DFT results

Within WC, TiV3O8 in Immm is found to have a mean density of states in a window of roughly ±0.4 eV centred on EF of 0.488 states/eV per atom, a spin polarization around the Fermi energy of 88.66 % and a largest atomic spin magnetic moment of 0.975 Bohr magnetons.
Within DFT (r2SCAN), a B substitutional on C (site 4 of 8) in Hf₅Ti₃C₈ in Cm, No. 8 (site fraction 1/24) is found to have a mean density of states in a window of roughly ±0.4 eV centred on EF of 0.156 states/eV per atom.
A neutral H interstitial in SrNiSi2 in R3m (32-atom cell) was studied in hybrid DFT (HSE06), where its mean density of states in a window of roughly ±0.4 eV centred on EF equals 0.183 states/eV per atom.
A neutral missing Ta atom (next to 4 Mo, 4 Ta and 6 W) in Ta₃W₂Mo in Pm, No. 6 (cell size N_atoms = 36) was studied in DFT-PBEsol, where its mean density of states in a window of roughly ±0.4 eV centred on EF equals 0.746 states/eV per atom.
Mg₁₁YCu in C2/m, No. 12 was studied in DFT-PBEsol, where its mean density of states in a window of roughly ±0.4 eV centred on EF equals 0.451 states/eV per atom, its shear modulus (VRH average) equals 26.82 GPa, its VRH-averaged elastic modulus E equals 66.72 GPa and its Hill-averaged Poisson ratio equals 0.244.
Y₃PtAl₃Ge₂ in P6̄2m, No. 189 was studied in hybrid DFT (HSE06), where its mean density of states in a window of roughly ±0.4 eV centred on EF equals 0.334 states/eV per atom.
Within DFT (r2SCAN), neutral N at an interstitial site in Pt₃Ag₄ in R3, No. 146 (cell size N_atoms = 28) is found to have a mean density of states in a window of roughly ±0.4 eV centred on EF of 0.467 states/eV per atom.
ScTi₃Fe₈ in R3m, No. 160 was studied in vdW-DF-C09 (remark: doubtful), where its mean density of states in a window of roughly ±0.4 eV centred on EF equals 0.955 states/eV per atom, its spin polarization around the Fermi energy equals -5.51 % and its largest atomic spin magnetic moment equals 1.817 Bohr magnetons.
Within hybrid DFT (HSE06), a Ta substitutional on Zr (site 1 of 2) in HfZr₆In in P6̄m2, No. 187 (5.56% Ta substitution) is found to have a mean density of states in a window of roughly ±0.4 eV centred on EF of 0.632 states/eV per atom.
An In substitutional on Zn in Y₂Ni₃ZnGe₄ in P4̄m2, No. 115 (site fraction 1/4) was studied in DFT (LDA), where its mean density of states in a window of roughly ±0.4 eV centred on EF equals 0.409 states/eV per atom.
Within DFT-PBEsol, ZnPt₂₀Ag₁₅ in Cm, No. 8 is found to have a mean density of states in a window of roughly ±0.4 eV centred on EF of 0.788 states/eV per atom.
A neutral missing La atom in SrLaPt₂P₂ in P6₃/mmc, No. 194 (cell size N_atoms = 36) was studied in r2SCAN+D3(BJ), where its mean density of states in a window of roughly ±0.4 eV centred on EF equals 0.376 states/eV per atom.
Within DFT-PBEsol, an In substitutional on Ge in Pt₄GeSi in P4/mmm, No. 123 (site fraction 1/4) is found to have a mean density of states in a window of roughly ±0.4 eV centred on EF of 0.289 states/eV per atom.
A Cd substitutional on In (10-fold site) in BaIr₂In₉ in P6/mmm, No. 191 (site fraction 1/18) was studied in vdW-DF-cx, where its mean density of states in a window of roughly ±0.4 eV centred on EF equals 0.246 states/eV per atom.
Bi substituting for Sn in D019 Ti3Sn in P63/mmc (1 in 6) was studied in r2SCAN-L, where its mean density of states in a window of roughly ±0.4 eV centred on EF equals 1.232 states/eV per atom.
CuAl7 in Fm-3m was studied in DFT (r2SCAN) (remark: doubtful: the k-mesh, or the interpolation on it, may be too coarse), where its mean density of states in a window of roughly ±0.4 eV centred on EF equals 0.322 states/eV per atom.
A Ni substitutional on Ti in MgTi₂O₄ in Fd3̄m, No. 227 (25% Ni substitution) was studied in DFT (r2SCAN) (remark: doubtful), where its mean density of states in a window of roughly ±0.4 eV centred on EF equals 0.263 states/eV per atom, its spin polarization around the Fermi energy equals 70.30 % and its net magnetic moment of the simulation cell (spin only) equals 4 Bohr magnetons.
A neutral Al-on-Ti antisite in TiW₂Al₅ in P4/mmm, No. 123 (cell size N_atoms = 32) was studied in DFT-PBEsol, where its mean density of states in a window of roughly ±0.4 eV centred on EF equals 0.577 states/eV per atom.
A neutral Mg-on-Zr antisite (site 2 of 2) in MgZr₄InC₂ in P6̄m2, No. 187 (cell size N_atoms = 32) was studied in r2SCAN+SOC, where its mean density of states in a window of roughly ±0.4 eV centred on EF equals 0.488 states/eV per atom.
A Pb substitutional on Sn (site 2 of 3) in CaNb₆Sn₆ in P6/mmm, No. 191 (site fraction 1/18) was studied in DFT-PBEsol, where its mean density of states in a window of roughly ±0.4 eV centred on EF equals 0.530 states/eV per atom.
Within r2SCAN+SOC, PdZn₈ in I4/mmm, No. 139 is found to have a mean density of states in a window of roughly ±0.4 eV centred on EF of 0.244 states/eV per atom.
Within DFT-PBEsol, Cs₂TaCl₆ in P3̄m1, No. 164 is found to have a mean density of states in a window of roughly ±0.4 eV centred on EF of 0.776 states/eV per atom, a shear modulus (VRH average) of 7.13 GPa, a VRH-averaged elastic modulus E of 18.26 GPa, a second-order elastic constant C11 of 31.34 GPa, a second-order elastic constant C12 of 10.73 GPa and a second-order elastic constant C13 of 6.08 GPa.
Within r2SCAN+rVV10, FeCo₂PdNi₄ in P4̄m2, No. 115 is found to have a mean density of states in a window of roughly ±0.4 eV centred on EF of 0.777 states/eV per atom, a spin polarization around the Fermi energy of -64.77 % and a largest atomic spin magnetic moment of 3.050 Bohr magnetons.
A Ge substitutional on Ti in TiRh₃ in Pm3̄m, No. 221 (site fraction 1/8) was studied in r2SCAN+SOC, where its mean density of states in a window of roughly ±0.4 eV centred on EF equals 0.802 states/eV per atom.